Crystal  Case  Functional  Si 3p character of the excess-electron orbital in the relaxed anion [%]  Si 3s character of the excess-electron orbital in the relaxed anion [%]  F 2p character of the excess-electron orbital in the relaxed anion [%]  C 2p character of the excess-electron orbital in the relaxed anion [%]  Excess-electron orbital weight outside the occupied free-atom shells (relaxed anion) [%]  r.m.s. radius of the attached electron's orbital in the geometry-optimised anion [angstrom]
gaseous SiMeF2  name: difluoro(methyl)silicon  ωB97M-V//ωB97X-D3(BJ)  41  28  10  9  6  1.8